Computed values

ordered Cd$_{0.5}$Zn$_{0.5}$Te [P3m1, no. 156]; DFT (PBEsol); unit-cell parameter a 4.410 angstrom; c-axis lattice parameter 7.302 angstrom; volumetric mass density 5.846 g/cm^3; average nearest-neighbor distance 2.673 angstrom; minimum interatomic distance 2.628 angstrom
HfZr4N5 [R-3m]; DFT (PBEsol); unit-cell parameter a 3.212 angstrom; c-axis lattice parameter 39.34 angstrom
ordered W$_{0.25}$Mo$_{0.75}$S$_2$ [P-6m2, no. 187], $\mathrm{Bi_{S}}$ center (site 1 of 4), substitution level 1/24; rVV10; unit-cell parameter a 3.220 angstrom; c-axis lattice parameter 25.35 angstrom; average of the 3 shortest interatomic distances from the doping site 2.948 angstrom; volume change per atom 2.292 %
c-Hf$_3$N$_4$, $\mathrm{C_{N}}$ center, substitution level 1/16; DFT (PBE); unit-cell parameter a 6.721 angstrom; average of the 9 shortest interatomic distances from the doping site 2.416 angstrom; volume change per atom 0.431 %
CCrNW [Pmm2, no. 25]; r2SCAN meta-GGA; unit-cell parameter a 2.739 angstrom; b-axis lattice constant 2.806 angstrom; c-axis lattice parameter 4.830 angstrom
NbO$_5$Ta [C2/m, no. 12]; DFT (PBE); unit-cell parameter a 8.926 angstrom; b-axis lattice constant 6.737 angstrom; c-axis lattice parameter 8.607 angstrom
BiSbSeTe2, sheet; DFT (PBE); unit-cell parameter a 4.281 angstrom; b-axis lattice constant 7.428 angstrom; thickness between the outermost atoms 7.231 angstrom
Li9Al4 [P-1]; DFT (PBE); unit-cell parameter a 4.471 angstrom; b-axis lattice constant 5.384 angstrom; c-axis lattice parameter 9.602 angstrom; volumetric mass density 1.304 g/cm^3; average nearest-neighbor distance 2.698 angstrom; minimum interatomic distance 2.687 angstrom
Ge-III, $\mathrm{In_{Ge}}$ center (site 2 of 2), substitution level 1/24; DFT (PBE); unit-cell parameter a 6.073 angstrom; c-axis lattice parameter 7.071 angstrom; average of the 4 shortest interatomic distances from the doping site 2.718 angstrom; volume change per atom 1.330 %
spinel Ni$_3$O$_4$; DFT (PBE); unit-cell parameter a 8.135 angstrom; volumetric mass density 5.925 g/cm^3; average nearest-neighbor distance 1.921 angstrom; avg. distance from Ni to its 4 NNs 1.938 angstrom
NbS$_2$Se$_2$Sn [P3m1, no. 156], $\mathrm{Sb_{Nb}}$ center, substitution level 1/4; rev-vdW-DF2; unit-cell parameter a 3.692 angstrom; c-axis lattice parameter 12.01 angstrom; average of the 6 shortest interatomic distances from the doping site 2.712 angstrom; volume change per atom 3.858 %
InN$_3$Y$_2$ [Immm, no. 71]; DFT (PBE); unit-cell parameter a 3.441 angstrom; b-axis lattice constant 4.882 angstrom; c-axis lattice parameter 10.16 angstrom
ordered Ga$_{0.5}$Al$_{0.5}$N [R-3m, no. 166], $\mathrm{C_{N}}$ center, C doping level: 25%; DFT (PBE); unit-cell parameter a 2.952 angstrom; c-axis lattice parameter 14.91 angstrom; average of the 6 shortest interatomic distances from the doping site 2.166 angstrom; volume change per atom 3.195 %
AlCSiTa [R3m, no. 160]; r2SCAN meta-GGA; unit-cell parameter a 3.038 angstrom; c-axis lattice parameter 19.73 angstrom
zinc-blende SZn [F-43m, no. 216], $\mathrm{Br_{S}}$ center, substitution level 1/16; DFT (PBEsol); unit-cell parameter a 5.415 angstrom; average of the 4 shortest interatomic distances from the doping site 2.634 angstrom; volume change per atom 3.241 %
pyrite-type SiP2 [Pa-3], B substituting for P, 1 in 16; DFT (PBEsol); unit-cell parameter a 5.658 angstrom; average of the 4 shortest interatomic distances from the doping site 2.082 angstrom; volume change per atom -1.825 %
Al$_3$AuCo [P3m1, no. 156]; DFT-LDA; unit-cell parameter a 4.091 angstrom; c-axis lattice parameter 5.078 angstrom; volumetric mass density 7.601 g/cm^3; average nearest-neighbor distance 2.444 angstrom; minimum interatomic distance 2.392 angstrom
O$_3$TiV [R3c, no. 161]; DFT-LDA; unit-cell parameter a 4.889 angstrom; c-axis lattice parameter 13.92 angstrom
ordered Cd$_{0.5}$Zn$_{0.5}$O [P3m1, no. 156]; DFT (PBE); unit-cell parameter a 3.436 angstrom; c-axis lattice parameter 5.695 angstrom
ordered Ba$_{0.5}$Sr$_{0.5}$TiO$_3$ [R3m, no. 160]; DFT (PBEsol); unit-cell parameter a 5.577 angstrom; c-axis lattice parameter 13.70 angstrom
ScBi2AlO6 [R3], Sn substituting for Bi (site 1 of 2), 1 in 6; DFT (PBEsol); unit-cell parameter a 5.512 angstrom; c-axis lattice parameter 13.83 angstrom; average of the 6 shortest interatomic distances from the doping site 2.293 angstrom; volume change per atom -0.805 %
NbS$_2$ [P6$_3$/mmc, no. 194]; PBE+D3(BJ); unit-cell parameter a 3.301 angstrom; c-axis lattice parameter 11.51 angstrom; volumetric mass density 4.801 g/cm^3; average nearest-neighbor distance 2.464 angstrom; average spacing between neighboring layers 5.755 angstrom; vs observed: a = 3.31, c = 11.89 Å (hexagonal, two-layer), density 4.41 g/cm³ (hexagonal)
ordered Si$_{0.5}$Ge$_{0.5}$ [P3m1, no. 156], $\mathrm{P_{Si}}$ center (site 4 of 4), substitution level 1/16; DFT (PBEsol); unit-cell parameter a 3.929 angstrom; c-axis lattice parameter 12.76 angstrom; average of the 4 shortest interatomic distances from the doping site 2.382 angstrom; volume change per atom -0.419 %
FeMn$_2$Ni [P4mm, no. 99]; DFT (PBEsol) (remark: doubtful); unit-cell parameter a 2.451 angstrom; c-axis lattice parameter 7.006 angstrom; volumetric mass density 8.853 g/cm^3; average nearest-neighbor distance 2.443 angstrom; minimum interatomic distance 2.435 angstrom
quartz (O$_2$Si) [P3$_2$21, no. 154]; DFT (PBEsol); unit-cell parameter a 4.948 angstrom; c-axis lattice parameter 5.441 angstrom; vs observed: a = 4.914, c = 5.405 Å (α-quartz)
Bi2Sb2SeS3Te2 [Pm]; PBE+D3(BJ); unit-cell parameter a 7.110 angstrom; b-axis lattice constant 4.100 angstrom; c-axis lattice parameter 9.774 angstrom; volumetric mass density 6.554 g/cm^3; average nearest-neighbor distance 2.794 angstrom; cell angle beta (conventional cell) 103.9 degrees
RuTi, (110)-oriented film, with a thickness of about 9 Å; DFT-LDA; unit-cell parameter a 3.022 angstrom; b-axis lattice constant 4.273 angstrom; average nearest-neighbor distance 2.557 angstrom; thickness between the outermost atoms 6.420 angstrom
Ti$_5$Zr [P-6m2, no. 187], $\mathrm{Ta_{Zr}}$ center, substitution level 1/4; DFT (PBEsol); unit-cell parameter a 2.933 angstrom; c-axis lattice parameter 14.09 angstrom; average of the 12 shortest interatomic distances from the doping site 2.968 angstrom; volume change per atom -1.017 %
ordered Hf$_{0.5}$Ti$_{0.5}$SSe [Pm, no. 6]; PBE+D3(BJ); unit-cell parameter a 5.844 angstrom; b-axis lattice constant 3.548 angstrom; c-axis lattice parameter 6.142 angstrom; volumetric mass density 5.848 g/cm^3; average nearest-neighbor distance 2.491 angstrom; cell angle beta (conventional cell) 90.67 degrees
ordered Hf$_{0.25}$Zr$_{0.25}$Ti$_{0.5}$O$_2$ [I-4m2, no. 119]; DFT (PBE); unit-cell parameter a 6.823 angstrom; c-axis lattice parameter 6.416 angstrom; volumetric mass density 5.487 g/cm^3; average nearest-neighbor distance 1.862 angstrom; minimum interatomic distance 1.811 angstrom
ordered Hf$_{0.25}$Zr$_{0.75}$O$_2$ [Amm2, no. 38]; DFT (PBE); unit-cell parameter a 3.612 angstrom; b-axis lattice constant 7.222 angstrom; c-axis lattice parameter 10.54 angstrom
AsGaInN [R3m, no. 160]; DFT (PBE); unit-cell parameter a 3.716 angstrom; c-axis lattice parameter 19.85 angstrom